First-principles data

bare W(110), reaction SiH3(NSi2H6) → SiH2(NSi2H6)* + H* at a full inhibitor layer of aniline (bound by aniline → C6H6N* + ½ H2; 2.0 per nm²), 1.48 nm² cell by r2SCAN+rVV10 (remark: not checked against measurements; other bonds change too) -> ΔE_r for forming the adsorbed products from the non-interacting reactants -4.18 eV
bare Ru(0001) slab, reaction [C2H5O]* + HfCl4 → Cl* + [C2H5O]HfCl3* at a full inhibitor layer of ethanol (bound by EtOH → C2H5O* + ½ H2; 5.7 per nm²), less one molecule per cell,, A = 1.57 nm² per cell by optB88-vdW//r2SCAN+rVV10 (remark: not checked against measurements; the separated products may be too high) -> overall reaction energy, separated reactants to separated products -0.82 eV